{"compound": "InGaZnO4", "space_group": "P2/m", "system": "Al on Ga's site next to a vacancy of Ga, Ga and Zn ordered in rows, charge -3, C1 symmetry", "method": "r²SCAN", "average distance between the defect Al atom and 2 neighboring O atoms [Å]": 1.777, "total spin moment m_spin [μ_B]": 0}
{"compound": "α-quartz SiO2", "system": "S–Al defect pair (S_O–Al_Si), q = +1, point group C1", "method": "PBEsol at r2SCAN's lattice", "remark": "the structure may be metastable in r2SCAN", "average distance between the defect Al atom and 2 neighboring O atoms [Å]": 1.697}